{"formula": "BaNiGe2", "sg": "R-3m", "xc": "MACE-MPA-0 (machine-learned potential)", "compression modulus [GPa]": 62}
{"formula": "Bi3Se3O", "sg": "P63/m", "case": "neutral Se vacancy, 28-atom cell, from the pure elements", "xc": "vdW-DF3-opt2", "remark": "doubtful: it includes the strain energy of another functional's geometry", "formation energy [eV]": 1.53}
{"formula": "HfVGe", "sg": "P4/nmm", "case": "(0 0 1) slab, 21.6 Å film", "xc": "DFT-LDA", "vacuum work function [eV]": 3.31}
{"formula": "NaFeSe2O8", "sg": "C2/m", "xc": "DSH", "calculated width of the largest electronic gap close to EF [eV]": 5.869, "calculated energy gap between occupied and unoccupied states [eV]": 5.869, "largest atomic spin magnetic moment [μ_B]": 4.413}
{"formula": "LiTiSi2O6 clinopyroxene", "sg": "C2/c", "case": "(1 1 0) slab, 12.6 Å film", "xc": "r2SCAN meta-GGA", "electron affinity χ [eV]": 3.71}
{"formula": "Hf2Pt2AlSb", "sg": "Fdd2", "case": "neutral antimony on the aluminum site (Sb_Al), 24-atom cell, from the pure elements", "xc": "AM05", "remark": "doubtful: it includes the strain energy of another functional's geometry", "formation energy [eV]": 1.61}
{"formula": "NaBa2RuO6", "case": "(110)-oriented film, about 12 Å thick, with S for the outermost O", "xc": "HSE06 hybrid DFT", "magnetic moment [μ_B/atom]": 0.20}
{"formula": "Mg3HfCo8", "sg": "P3m1", "case": "neutral Mg-on-Co antisite (site 4 of 4), 36-atom cell", "xc": "GGA-PBEsol", "density of electronic states g(E) within roughly 0.4 eV on either side of the Fermi level [states/eV per atom]": 1.108, "spin polarization near EF [%]": -38.31, "total magnetization of the cell [μ_B]": 22.86, "largest atomic spin magnetic moment [μ_B]": 1.271}
{"formula": "chalcopyrite CuAlSe2", "sg": "I-42d", "case": "silver on the aluminum site (Ag_Al), 1 in 8", "xc": "r2SCAN meta-GGA", "substitution energy E_sub [eV]": 2.63}
{"formula": "Sc3NiZn2", "sg": "Cmmm", "xc": "GGA-PBEsol", "θD from the mean sound velocity [K]": 372.2}
{"formula": "HfPt2Si2", "sg": "I4/mmm", "xc": "r2SCAN meta-GGA", "density of electronic states g(E) within roughly 0.4 eV on either side of the Fermi level [states/eV per atom]": 0.491}
{"formula": "Ga2Al3N5", "sg": "Imm2", "case": "Cd substituting for Al (site 2 of 2), 1 in 15", "xc": "r2SCAN+rVV10", "total magnetization of the cell [μ_B]": 1, "largest atomic spin magnetic moment [μ_B]": 0.148}
{"formula": "Sr2MgIn2", "sg": "P4/mbm", "case": "zinc on the indium site (Zn_In), 1 in 12", "xc": "HSE06 hybrid DFT", "remark": "doubtful", "substitution energy E_sub [eV]": 0.57}
{"formula": "Hf2CoAl8", "sg": "Cmmm", "case": "indium on the aluminum site (In_Al) (site 1 of 3), 1 in 24", "xc": "GGA-PBEsol", "density of electronic states g(E) within roughly 0.4 eV on either side of the Fermi level [states/eV per atom]": 0.376}
{"formula": "SrCuMnTe3", "sg": "P2_1/m", "xc": "MACE-MPA-0 (machine-learned potential)", "atomic volume [Å³/atom]": 28.1}
{"formula": "InAl5P3Sb3", "sg": "P3m1", "case": "neutral phosphorus monovacancy (V_P) (site 1 of 3), 48-atom cell", "xc": "BEEF-vdW", "remark": "doubtful: the moment doesn't fit the electron count, so bands are partly filled on this k-mesh", "total magnetization of the cell [μ_B]": 0.758, "largest atomic spin magnetic moment [μ_B]": 0.060}
{"formula": "La8SiBi5", "sg": "I-4", "case": "neutral bismuth monovacancy (V_Bi) (site 1 of 2), 28-atom cell, from the pure elements", "xc": "GGA-PBEsol", "formation energy [eV]": 3.26}
{"formula": "CdHg2S3", "sg": "C2", "xc": "DFT-LDA", "calculated width of the largest electronic gap close to EF [eV]": 1.164, "calculated energy gap between occupied and unoccupied states [eV]": 1.164}
{"formula": "Ti2Al", "sg": "Pnma", "xc": "EAM (force field)", "remark": "doubtful: it relaxed to a cell whose proportions differ from the given one's by over 8%", "atomic volume [Å³/atom]": 17.1}
{"formula": "TiAl12", "sg": "Im-3", "case": "(0 0 1) slab, 11.4 Å film", "xc": "GGA-PBEsol", "E_surf [J m⁻²]": 1.14}
{"formula": "ordered In0.4Al0.6P0.2As0.8", "sg": "P1", "xc": "HSE06 hybrid DFT", "calculated width of the largest electronic gap close to EF [eV]": 1.898, "calculated energy gap between occupied and unoccupied states [eV]": 1.898}
{"formula": "Mg3Au2Zn4", "sg": "C2/m", "xc": "PET-MAD-S 1.6 (machine-learned potential)", "heat of formation [eV per atom]": -0.29}
{"formula": "NaN3", "sg": "R-3m", "case": "(10-10) surface, 5.3 Å film", "xc": "rMS-RPBEl", "electron affinity χ [eV]": 1.96}
{"formula": "Cu2CdSiS2Se2", "sg": "Fmm2", "case": "(1 1 0) slab, 5.5 Å film", "xc": "r2SCAN+SOC", "remark": "doubtful: it includes the strain energy of another functional's geometry", "E_surf [J m⁻²]": 0.46}